We ran PET-OMAD-S (machine-learned potential) on ScIn3Al2N6 (space group #156) and found that its volume is 13.6 Å³ per atom. When Sn2S3Se (space group Pmc21) (+2.4% uniaxial strain along [010]) is calculated with PBE+D3(BJ), the volume is 23.7 Å³ per atom.